| Crystal | System | Functional | Remark | Mean ICOHP per F-Hf bond, added F with 2 Hf neighbors [eV] | Mean ICOBI per F–Hf bond, added F with 2 Hf neighbours |
|---|---|---|---|---|---|
| bare HfO2(001) (monoclinic, rearranged, 8.5 HF adsorbed per nm²) | 1.05 nm² cell | r2SCAN+rVV10 | a rebuilt layer, which a real surface needn't reach; from a provisional projection | -3.88 | 0.38 |